Calculated properties

When SrAgAl6 (space group P4/mmm) is calculated with r²SCAN (remark: metallic, and in good metals electrons carry most of the heat), the electron thermal conductivity k_e at room temperature (WF law) is 41 W m-1 K-1, the Pugh's ratio B/G is 2.05, the P-wave velocity V_P is 5.53 km/s, the sound velocity v_T (shear mode) is 3.00 km/s, the v_m is 3.35 km/s, the Θ_D is 364 K and the lower limit of lattice thermal conductivity is 0.85 W m-1 K-1.
We ran r²SCAN on DyAs (space group Fm-3m) (remark: metallic, and in good metals electrons carry most of the heat) and found that its electron thermal conductivity k_e at room temperature (WF law) is 25 W m-1 K-1, its Pugh's ratio B/G is 1.41, its P-wave velocity V_P is 4.50 km/s, its sound velocity v_T (shear mode) is 2.72 km/s, its v_m is 3.00 km/s, its Θ_D is 308 K and its lower limit of lattice thermal conductivity is 0.66 W m-1 K-1.
When Hf3Si (space group Pm-3m) is calculated with r²SCAN (remark: metallic, and in good metals electrons carry most of the heat), the PBEsol Wiedemann-Franz electronic thermal conductivity κ_el at room temperature is 18 W m-1 K-1, the Pugh's ratio B/G is 2.01, the P-wave velocity V_P is 4.16 km/s, the sound velocity v_T (shear mode) is 2.27 km/s, the v_m is 2.54 km/s, the Θ_D is 282 K and the lower limit of lattice thermal conductivity is 0.67 W m-1 K-1.
We ran r²SCAN on ZrBi (space group Cmcm) (remark: metallic, and in good metals electrons carry most of the heat) and found that its electron thermal conductivity k_e at room temperature (WF law) is 6.4 W m-1 K-1, its Pugh's ratio B/G is 1.68, its P-wave velocity V_P is 4.03 km/s, its sound velocity v_T (shear mode) is 2.32 km/s, its v_m is 2.58 km/s, its Θ_D is 261 K and its lower limit of lattice thermal conductivity is 0.56 W m-1 K-1.
We ran r²SCAN on ZrTiW (space group Imma) (remark: metallic, and in good metals electrons carry most of the heat) and found that its electron thermal conductivity k_e at room temperature (WF law) is 11 W m-1 K-1, its Pugh's ratio B/G is 4.37, its P-wave velocity V_P is 4.59 km/s, its sound velocity v_T (shear mode) is 1.92 km/s, its v_m is 2.17 km/s, its Θ_D is 244 K and its lower limit of lattice thermal conductivity is 0.67 W m-1 K-1.
We ran r²SCAN on TiNb5C4 (space group C2/m) (remark: metallic, and in good metals electrons carry most of the heat) and found that its electron thermal conductivity k_e at room temperature (WF law) is 18 W m-1 K-1, its Pugh's ratio B/G is 2.05, its P-wave velocity V_P is 7.32 km/s, its sound velocity v_T (shear mode) is 3.98 km/s, its v_m is 4.44 km/s, its Θ_D is 564 K and its lower limit of lattice thermal conductivity is 1.5 W m-1 K-1.
When CaScPt2Al (space group I-4m2) is calculated with r²SCAN (remark: metallic, and in good metals electrons carry most of the heat), the electron thermal conductivity k_e at room temperature (WF law) is 33 W m-1 K-1, the Pugh's ratio B/G is 3.69, the P-wave velocity V_P is 4.14 km/s, the sound velocity v_T (shear mode) is 1.85 km/s, the v_m is 2.08 km/s, the Θ_D is 227 K and the lower limit of lattice thermal conductivity is 0.58 W m-1 K-1.
We ran r²SCAN on HfNb2Mo3 (space group P4/mmm) (remark: metallic, and in good metals electrons carry most of the heat) and found that its electron thermal conductivity k_e at room temperature (WF law) is 54 W m-1 K-1, its Pugh's ratio B/G is 3.93, its P-wave velocity V_P is 5.02 km/s, its sound velocity v_T (shear mode) is 2.19 km/s, its v_m is 2.47 km/s, its Θ_D is 286 K and its lower limit of lattice thermal conductivity is 0.79 W m-1 K-1.
When BiRe2O6 (space group C2/c) is calculated with r²SCAN (remark: metallic, and in good metals electrons carry most of the heat), the PBEsol Wiedemann-Franz electronic thermal conductivity κ_el at room temperature is 19 W m-1 K-1, the Pugh's ratio B/G is 1.71, the P-wave velocity V_P is 5.31 km/s, the sound velocity v_T (shear mode) is 3.04 km/s, the v_m is 3.38 km/s, the Θ_D is 437 K and the lower limit of lattice thermal conductivity is 1.2 W m-1 K-1.
When LaIr2B2N (space group I4/mmm) is calculated with r²SCAN (remark: metallic, and in good metals electrons carry most of the heat), the electron thermal conductivity k_e at room temperature (WF law) is 42 W m-1 K-1, the Pugh's ratio B/G is 2.39, the P-wave velocity V_P is 5.57 km/s, the sound velocity v_T (shear mode) is 2.88 km/s, the v_m is 3.23 km/s, the Θ_D is 411 K and the lower limit of lattice thermal conductivity is 1.2 W m-1 K-1.
We ran r²SCAN on Hf6ON2 (space group P-31m) (remark: metallic, and in good metals electrons carry most of the heat) and found that its electron thermal conductivity k_e at room temperature (WF law) is 17 W m-1 K-1, its Pugh's ratio B/G is 1.71, its P-wave velocity V_P is 5.00 km/s, its sound velocity v_T (shear mode) is 2.86 km/s, its v_m is 3.18 km/s, its Θ_D is 382 K and its lower limit of lattice thermal conductivity is 0.97 W m-1 K-1.
When Zr2S (space group Pnnm) is calculated with r²SCAN (remark: metallic, and in good metals electrons carry most of the heat), the PBEsol Wiedemann-Franz electronic thermal conductivity κ_el at room temperature is 6.1 W m-1 K-1, the Pugh's ratio B/G is 1.94, the P-wave velocity V_P is 6.01 km/s, the sound velocity v_T (shear mode) is 3.32 km/s, the v_m is 3.70 km/s, the Θ_D is 415 K and the lower limit of lattice thermal conductivity is 1.0 W m-1 K-1.